DFT results

Q: What does EAM (force field) give for Ta2W2Mo (space group I4mm) (under biaxial strain of +2% in the (001) plane)?
A: The volume is 16.9 Å³/atom.

Q: What does PET-OMat-S (machine-learned potential) give for AlB3P4 (space group P-43m)?
A: The volume is 14.0 Å³/atom.

Task: estimate the PET-MAD-S 1.6 (machine-learned potential) result for Na2YAuCl6 (space group Fm-3m).
Answer: volume 29.8 Å³/atom

Task: estimate the MACE-MPA-0+D3(BJ) (machine-learned potential) result for LaHfNO2 (space group Pmma) (under an applied pressure of 9 GPa).
Answer: volume 13.3 Å³/atom

Task: estimate the r2SCAN result for Zr2Ti2CN3 (space group R-3m) (under biaxial strain of -0.75% in the (0001) plane).
Answer: volume 10.9 Å³/atom

Q: What does PW91 give for YBi2 (space group Cmce)?
A: The volume is 31.0 Å³/atom.

Task: estimate the r2SCAN result for Ti3Al5 (space group Pmmm) (under biaxial strain of -1.5% in the (001) plane).
Answer: volume 15.5 Å³/atom

Task: estimate the PBE result for ordered Sn0.125Ge0.875 (space group Amm2).
Answer: volume 25.5 Å³/atom

Task: estimate the PBEsol result for La2TiMnS6 (space group Fm-3m).
Answer: volume 19.4 Å³/atom

Q: What does PET-OMAD-S+D3(BJ) (machine-learned potential) give for HfSSe (space group P3m1) (uniaxial [11-20] strain of -1%)?
A: The volume is 21.3 Å³/atom.

Q: What does PET-OMAD-S (machine-learned potential) give for SnSi2C3 (space group P3m1) (under biaxial strain of -1% in the (0001) plane)?
A: The volume is 12.2 Å³/atom.

Task: estimate the rev-vdW-DF2 result for MgSn3O4 (space group P4mm) (under an applied pressure of 1.5 GPa).
Answer: volume 16.8 Å³/atom

Task: estimate the SevenNet-l3i5 (machine-learned potential) result for CsYO2 (space group P63/mmc) (under an applied pressure of 6 GPa).
Answer: volume 17.8 Å³/atom

Task: estimate the WC result for PtNiGeSi (space group Pm) (under an applied pressure of 15 GPa).
Answer: volume 13.2 Å³/atom

Task: estimate the PET-MAD-S 1.6 (machine-learned potential) result for ordered Ga0.5Al0.5N (space group P3m1).
Answer: volume 10.9 Å³/atom

Q: What does PET-OMat-S (machine-learned potential) give for ScTaH2 (space group Pmmm)?
A: The volume is 11.5 Å³/atom.